Calculated properties

Ta4GdO12 (space group Pm)
functional: DFT (r2SCAN)
field gradient Vzz (Gd): 10.7 ×10²¹ V/m²
field gradient's asymmetry (Gd): 0.07
quadrupole coupling size (Gd): 328 MHz
highest NQR line (Gd): 164 MHz

TlY3O6 (space group R-3)
functional: DFT (r2SCAN)
field gradient Vzz (Y): -7.60 ×10²¹ V/m²
field gradient's asymmetry (Y): 0.62

Pd2ZrLaSb2 (space group P-3m1)
functional: DFT (r2SCAN)
field gradient Vzz (Sb): -2.06 ×10²¹ V/m²
field gradient's asymmetry (Sb): 0.21
quadrupole coupling size (Sb): 27.1 MHz
highest NQR line (Sb): 8.05 MHz

Mg3Sn2 (space group R-3c)
functional: DFT (r2SCAN)
field gradient Vzz (Mg): 1.26 ×10²¹ V/m²
field gradient's asymmetry (Mg): 0.34
quadrupole coupling size (Mg): 6.07 MHz
highest NQR line (Mg): 1.78 MHz
field gradient Vzz (Sn): 19.8 ×10²¹ V/m²
field gradient's asymmetry (Sn): 0.00

MnK6Te4 (space group P63mc)
functional: r²SCAN+rVV10
field gradient Vzz (Mn): 0.086 ×10²¹ V/m²
field gradient's asymmetry (Mn): 0.00
quadrupole coupling size (Mn): 0.684 MHz
highest NQR line (Mn): 0.205 MHz

Sn2Pd9Ta (space group P4/mmm)
functional: DFT (r2SCAN)
field gradient Vzz (Ta): 1.13 ×10²¹ V/m²
field gradient's asymmetry (Ta): 0.00
quadrupole coupling size (Ta): 86.3 MHz
highest NQR line (Ta): 18.5 MHz
field gradient Vzz (Sn): 0.59 ×10²¹ V/m²
field gradient's asymmetry (Sn): 0.00

FeNi2Se6 (space group C2/m)
functional: r²SCAN+rVV10
field gradient Vzz (Ni): 1.11 ×10²¹ V/m²
field gradient's asymmetry (Ni): 0.72
quadrupole coupling size (Ni): 4.34 MHz
highest NQR line (Ni): 2.35 MHz
field gradient Vzz (Fe): 7.22 ×10²¹ V/m²
field gradient's asymmetry (Fe): 0.87

CuMnSc2C (space group P4/mmm)
functional: DFT (r2SCAN)
field gradient Vzz (C): -0.72 ×10²¹ V/m²
field gradient's asymmetry (C): 0.00

Pt9Sc2Sr (space group R-3m)
functional: DFT (r2SCAN)
field gradient Vzz (Sr): 7.95 ×10²¹ V/m²
field gradient's asymmetry (Sr): 0.00
quadrupole coupling size (Sr): 58.6 MHz
highest NQR line (Sr): 9.77 MHz
field gradient Vzz (Sc): 0.24 ×10²¹ V/m²
field gradient's asymmetry (Sc): 0.00

Ga7Pd5Y (space group Imm2)
functional: DFT (r2SCAN)
field gradient Vzz (Y): -3.41 ×10²¹ V/m²
field gradient's asymmetry (Y): 0.89

SnIn2ZnBa (space group I4mm)
functional: DFT (r2SCAN)
field gradient Vzz (Ba): 3.81 ×10²¹ V/m²
field gradient's asymmetry (Ba): 0.00
quadrupole coupling size (Ba): 21.7 MHz
highest NQR line (Ba): 10.9 MHz
field gradient Vzz (Zn): -0.14 ×10²¹ V/m²
field gradient's asymmetry (Zn): 0.00

LaNi4Zn (space group Cmmm)
functional: DFT (r2SCAN)
field gradient Vzz (La): 6.71 ×10²¹ V/m²
field gradient's asymmetry (La): 0.12
quadrupole coupling size (La): 33.4 MHz
highest NQR line (La): 7.15 MHz
field gradient Vzz (Zn): -6.72 ×10²¹ V/m²
field gradient's asymmetry (Zn): 0.98

Ir6Pa2B (space group Fm-3m)
functional: DFT (r2SCAN)
field gradient Vzz (Pa): 0.00 ×10²¹ V/m²
field gradient Vzz (B): 0.00 ×10²¹ V/m²

NiSc3Y3 (space group C2/m)
functional: DFT (r2SCAN)
field gradient Vzz (Ni): 6.90 ×10²¹ V/m²
field gradient's asymmetry (Ni): 0.14
quadrupole coupling size (Ni): 27.0 MHz
highest NQR line (Ni): 13.6 MHz

barium neodymium niobate (Ba2NdNbO6) (space group Fm-3m)
functional: DFT (r2SCAN)
field gradient Vzz (Ba): 0.00 ×10²¹ V/m²
field gradient Vzz (Nd): 0.00 ×10²¹ V/m²
field gradient Vzz (Nb): 0.00 ×10²¹ V/m²
field gradient Vzz (O): -1.96 ×10²¹ V/m²
field gradient's asymmetry (O): 0.00
quadrupole coupling size (O): 1.21 MHz

CrSc6S8 (space group I4/mmm)
functional: DFT (r2SCAN)
field gradient Vzz (Cr): -6.08 ×10²¹ V/m²
field gradient's asymmetry (Cr): 0.00
quadrupole coupling size (Cr): 22.0 MHz
highest NQR line (Cr): 11.0 MHz

Hf6AuAs2 (space group P-62m)
functional: DFT (r2SCAN)
field gradient Vzz (As): 0.19 ×10²¹ V/m²
field gradient's asymmetry (As): 0.00
quadrupole coupling size (As): 1.40 MHz
highest NQR line (As): 0.700 MHz

Ca2AgIn5 (space group I4/mmm)
functional: DFT (r2SCAN)
field gradient Vzz (Ca): 0.18 ×10²¹ V/m²
field gradient's asymmetry (Ca): 0.63
quadrupole coupling size (Ca): 0.176 MHz
highest NQR line (Ca): 0.036 MHz
field gradient Vzz (Ag): -2.29 ×10²¹ V/m²
field gradient's asymmetry (Ag): 0.00

Zn3Pt12W (space group P4/mmm)
functional: DFT (r2SCAN)
field gradient Vzz (W): 3.35 ×10²¹ V/m²
field gradient's asymmetry (W): 0.00

RuFeScSi2 (space group I-4m2)
functional: DFT (r2SCAN)
field gradient Vzz (Sc): -1.79 ×10²¹ V/m²
field gradient's asymmetry (Sc): 0.09
quadrupole coupling size (Sc): 9.54 MHz
highest NQR line (Sc): 2.04 MHz
field gradient Vzz (Fe): -0.82 ×10²¹ V/m²
field gradient's asymmetry (Fe): 0.12

SnZrSb (space group P4/nmm)
functional: DFT (r2SCAN)
field gradient Vzz (Zr): -1.51 ×10²¹ V/m²
field gradient's asymmetry (Zr): 0.00
quadrupole coupling size (Zr): 6.43 MHz
highest NQR line (Zr): 1.93 MHz
field gradient Vzz (Sn): -19.7 ×10²¹ V/m²
field gradient's asymmetry (Sn): 0.00

CuCoSrGe2 (space group I-4m2)
functional: DFT (r2SCAN)
field gradient Vzz (Sr): -0.98 ×10²¹ V/m²
field gradient's asymmetry (Sr): 0.13
quadrupole coupling size (Sr): 7.25 MHz
highest NQR line (Sr): 1.21 MHz
field gradient Vzz (Co): -5.65 ×10²¹ V/m²
field gradient's asymmetry (Co): 0.06

(NH4)2CO3·H2O (space group Pnma)
functional: r²SCAN+rVV10
field gradient Vzz (C): 3.07 ×10²¹ V/m²
field gradient's asymmetry (C): 0.04

Nb3UK4O12 (space group Im-3m)
functional: r²SCAN+U
field gradient Vzz (K): 1.08 ×10²¹ V/m²
field gradient's asymmetry (K): 0.00
quadrupole coupling size (K): 1.58 MHz
highest NQR line (K): 0.791 MHz
field gradient Vzz (Nb): -7.92 ×10²¹ V/m²
field gradient's asymmetry (Nb): 0.00